Computed values

r²SCAN+U gives CrMnOF2 (Ibca) a calculated band-gap energy of 2.0 eV.
r²SCAN+rVV10 predicts that InAgAsO5 (I4/mmm) has a calculated band-gap energy of 0.0 eV.
HSE06 predicts that GaFe2RbCs2O6 (P21) has a calculated band-gap energy of 4.5 eV.
r²SCANh gives InAgFr2F6 (Fm-3m) a calculated band-gap energy of 3.8 eV.
r²SCAN+rVV10 gives ordered CdTe0.5Se0.5 (I-42d) a calculated band-gap energy of 1.0 eV.
r2SCAN predicts that Ti5Nb2Mn9Zn2 (P1) has a calculated band-gap energy of 0.0 eV.
r²SCAN+rVV10 predicts that YMnTe3 (Cmcm) has a calculated band-gap energy of 0.0 eV.
r2SCAN gives Ba4Mn2TiSnO11 (P42/mmc) a calculated band-gap energy of 0.2 eV.
HSE06 gives VTa7Zn4Mg4Li4N20 (P1) a calculated band-gap energy of 3.6 eV.
GW (G0W0 from r²SCAN) predicts that Rb3AsTeSeS2 (Pnma) (start: r²SCAN) has a calculated band-gap energy of 3.6 eV.
r²SCAN+rVV10 gives RuCrO5 (P21/c) a calculated band-gap energy of 0.0 eV.
HSE06 with spin-orbit coupling gives Ag3K3As2 (R-3m) a calculated band-gap energy of 1.6 eV.
r2SCAN gives Cr9Cd3S16 (Cmc21) a calculated band-gap energy of 0.3 eV.
r²SCAN+rVV10 gives Cd3TeSe2 (Fdd2) a calculated band-gap energy of 1.0 eV.
r²SCAN+rVV10 predicts that RuAu3P3 (P21) has a calculated band-gap energy of 0.0 eV.
r2SCAN gives ScSrO2 (C2/m) a calculated band-gap energy of 0.0 eV.
DD-r²SCANH with spin-orbit coupling predicts that A-type Y2O3 (P-3m1) has a calculated band-gap energy of 6.8 eV. In experiments on Y2O3 (cubic, Ia-3), the band gap is 5.6 eV.
HSE06 gives Mn3CdCu2O8 (P4332) a calculated band-gap energy of 1.2 eV.
r2SCAN predicts that PtZr3B3 (C2/c) (spin polarisation off) has a calculated band-gap energy of 0.0 eV.
HSE06 gives RuLi5O4 (C2/m) a calculated band-gap energy of 3.0 eV.
HSE06 gives GaAlI4 (I41/a) a calculated band-gap energy of 3.0 eV.
HSE06 gives Na5SiP3 (P21/c) a calculated band-gap energy of 2.0 eV.
r2SCAN gives Fe4CaAs12 skutterudite a calculated band-gap energy of 0.0 eV.
r2SCAN gives CuSrS2O6 (P21/m) a calculated band-gap energy of 0.1 eV.
HSE06 gives PdSO4 (C2/c) a calculated band-gap energy of 3.1 eV.
r2SCAN gives Na3Si2NH4F20 (P1) a calculated band-gap energy of 4.1 eV.
r²SCAN+rVV10 gives TaScO3S (P-1) a calculated band-gap energy of 1.7 eV.
r²SCAN+rVV10 gives Al2O5C (Pca21) a calculated band-gap energy of 6.3 eV.
r²SCAN+U+rVV10 gives Cu4GeO6 (C222) a calculated band-gap energy of 1.8 eV.
r2SCAN predicts that Ta3Nb2Ir15 (R-3m) has a calculated band-gap energy of 0.0 eV.
HSE06 predicts that ZrHPO4F2 (P-1) has a calculated band-gap energy of 6.6 eV.
r²SCAN+U gives Ti2GeO3 (Imm2) a calculated band-gap energy of 0.0 eV.